First-principles data

| formula | space group | functional | average QTAIM atomic volume of Ca [Å³] | average QTAIM atomic volume of La [Å³] | average QTAIM atomic volume of Bi [Å³] |
|---|---|---|---|---|---|
| CaLaBi6 | P4/mmm | r²SCAN+rVV10 | 15.3 | 24.2 | 34.1 |